Computed values

Compound, Case, Theory, Remark, Result
"Al(C2H5)3* → Al(C2H5)2* + C2H5* on acac-precovered, Al-terminated θ-CuAl2(001) (1.1 acac/nm²)", "1.83 nm² cell, acac: acetylacetonate", rev-vdW-DF2, this method missed its lab check on clean surfaces' barriers; the clean surface's cell may differ in width, "energy of the transition state less that on the clean surface, both relative to the gas -0.07 eV"
wet-etch step in which aqueous H2O2 breaks the Si-O bond of the SiO2 cluster model Si(OSiH3)(OH)2-OSiH3 while keeping its own O-O bond, "3 further explicit waters, etchant at 1 mol/L, associative path", ωB97M-V/SMD//B3LYP-D4, this method missed its lab check, electronic energy of the reactant complex relative to the separated reactants -44.5 kJ/mol; electronic energy of the first transition state relative to the separated reactants (Si-O forms and H transfer) 4.9 kJ/mol; electronic energy of the first intermediate relative to the separated reactants (adduct) 3.4 kJ/mol; electronic energy of the second transition state relative to the separated reactants (H transfer) 16.7 kJ/mol; electronic energy of the second intermediate relative to the separated reactants (adduct) 9.9 kJ/mol; electronic energy of the third transition state relative to the separated reactants (Si-O breaks) 14.9 kJ/mol
PFBr⁺ formation from gas-phase PFBr2 (e⁻ + PFBr2 → PFBr⁺ + Br + 2e⁻), -, r2SCAN-D4//ωB97X-D3(BJ), not checked against measurements, thermochemical threshold energy at 0 K 11.50 eV
amorphous ZrF4, "reaction Zr* + 4 F* → Zr vacancy + ZrF4(g) at a top Zr atom (originally bonded to 6 F), 1.39 nm² cell", r2SCAN+rVV10, not checked against measurements; one site of one small amorphous model, desorption energy of the etch product 2.97 eV
amorphous In-Ga-Zn oxide (In:Ga:Zn = 2:2:1), "O atom (bonded to 1 In and 2 Ga at 1.83 to 2.14 Å), defect-free, quenched sample 7", DFT (r2SCAN), "such values missed their lab check; a learned potential made the glass; the sign means little, as η is near 1", quadrupole coupling C_Q of ¹⁷O -5.05 MHz; field-gradient asymmetry η 0.96
free-standing (111) slab of polar orthorhombic (Pca21) HfO2 with 2 cation layers, "polar axis c, bare", r2SCAN+rVV10, not checked against measurements, energy of the crystal that it was cut from relative to the bulk monoclinic (P21/c) phase 44.8 meV per cation; vacuum level at the polarization's positive face minus that at its negative face -0.82 eV
"Ru(0001), with a quarter layer of O in hcp hollows (2×2)", "surface O atom (bonded to C of the adsorbate; 1.9 Å above the adsorbate-free surface's top heavy atom) beside reacted CF (split into CO (with O from the slab, on Ru) and F (on Ru)), coverage 0.99 per nm²", r2SCAN+rVV10, other products may be lower, bond length O-C (to the adsorbate) 1.15 Å
Zr-doped wurtzite GaN with Zr on 6.25% of cation sites and charge-compensating vacancies on 2.08% of cation sites, "stress-free, one quasi-random Ga44Zr3N48 cell, uniform polarization reversal through the layered hexagonal structure", r2SCAN+rVV10, -, mean travel of the anions relative to the cations 1.244 Å; effective charge of an anion over its travel -2.97 e